Calculated properties

Compound & System & Theory & Remark & Result \\
\hline
aminated monoclinic HfO2(001), with 3.8 bridging NH2 and 3.8 bridging OH per nm² & reaction N-H* + MoO2Cl2 → N-MoO2Cl* + HCl, 1.06 nm² cell & r²SCAN+rVV10 & this method missed its lab check on barriers; a higher saddle may lie on the way; the slab has a lower form & ΔE‡ (from the adsorbed state) 1.07 eV; apparent activation energy relative to the separated reactants -0.85 eV \\
bare TiN(100) slab & reaction 2 CH3SO3* → C2H6SO3* + SO3* at a full inhibitor layer of methanesulfonic acid (bound by MeSO3H → CH3SO3* + ½ H2; 5.6 per nm²), surface cell area 1.78 nm² & transition-state theory on optB88-vdW//r²SCAN+rVV10 & r2SCAN+rVV10 missed its lab check on layers' densities and losses; with estimated vibrations & log10 of the forward rate constant in s⁻¹ at 250 °C -11.0 \\
bare W(110) & reaction [C6H6N]* + Si(OH)(OtBu)3 → OH* + [C6H6N]Si(OtBu)3* (Si(OH)(OtBu)3 = tris(tert-butoxy)(hydroxy)silane) at a full inhibitor layer of aniline (bound by aniline → C6H6N* + ½ H2; 2.7 per nm²), 1.48 nm² cell & r²SCAN+rVV10 & an unconfirmed saddle & QTAIM charge of the reacting W atom at the transition state 0.19 e; QTAIM charge of the reacting N atom at the transition state -1.28 e; QTAIM charge of the reacting Si atom at the transition state 3.31 e; QTAIM charge of the reacting O atom at the transition state -1.39 e \\
amorphous SiO₂ with 4.1 OH per 100 Å² of surface & HfCl4 adsorbed on a full inhibitor layer of (dimethylamino)dimethyl(3,3,3-trifluoropropyl)silane (bound by SiMe2(C2H4CF3)(NMe2) + H* → SiC5H10F3* + C2H7N; 2.1 per nm²), less one molecule per cell,, surface cell area 1.45 nm² & HSE06-D3(BJ)//r²SCAN+rVV10 & not checked against measurements; one patch of a glass that a learned potential made; the slab has a lower form & molecular adsorption energy (negative if bound) -0.99 eV \\
pristine Ru(0001) & reaction Ru(tmm)(CO)3 → C7H5O3Ru* + H* (by C-H scission; Ru(tmm)(CO)3 = tricarbonyl(trimethylenemethane)ruthenium) at a full inhibitor layer of pinacolborane (bound by HBpin → BC6H12O2* + ½ H2; 2.5 per nm²), surface cell area 1.57 nm² & r²SCAN+rVV10 & the inhibitors move aside, over an unknown barrier & reacting C-H distance at the transition state 1.65 Å; reacting H-Ru distance at the transition state 1.63 Å; reacting C-Ru distance at the transition state 2.08 Å \\